Within HSE06, S(O) in monoclinic hafnium oxide in #14 (charge +1, spin 1/2, on the O site with 3 Hf at a mean 2.08 Å, about C1 symmetry, nucleus: S with 2 O at 2.35 to 2.58 Å and 4 Hf at 2.43 to 2.89 Å, part of the defect and with the most spin) (remark: this charge is never the stable one; the isotropic part lacks core polarization) is found to have an isotropic ³³S hyperfine coupling a of 27.2 MHz and an axial ³³S hyperfine coupling b (A∥ = a + 2b) of 59.2 MHz.
Within DD-PBE0 on HSE06 geometries, S(O) in bixbyite indium oxide (charge +1, spin 1/2, about C1 symmetry, nucleus: S with 4 In at 2.36 to 2.81 Å and 1 O at 2.38 Å, part of the defect and with the most spin) (remark: this charge is never the stable one; the isotropic part lacks core polarization) is found to have an isotropic ³³S hyperfine coupling a of 66.6 MHz and an axial ³³S hyperfine coupling b (A∥ = a + 2b) of 43.9 MHz.